Sr2BiV3O11 [#2] by DFT-r2SCAN (remark: with a line 84% as strong at 961 cm⁻¹) → frequency of the most intense Raman mode above 50 cm⁻¹ 917 cm-1
InSiS3 [#162] by DFT-r2SCAN → frequency of the most intense Raman mode above 50 cm⁻¹ 257 cm-1, differential Raman cross-section per unit volume of the most intense peak above 50 cm⁻¹ 2148.5 10⁻⁹ per cm and steradian, total Raman scattering efficiency above 50 cm⁻¹ (excluding LO modes) 3119.5 10⁻⁹ per cm and steradian, area of the dominant Raman line normalised to that of the whole spectrum 69 %, maximum zone-center phonon frequency without the nonanalytic correction 588 cm-1
BaZrN2 [P4/nmm] by DFT-r2SCAN (remark: with a line 80% as strong at 576 cm⁻¹) → frequency of the most intense Raman mode above 50 cm⁻¹ 713 cm-1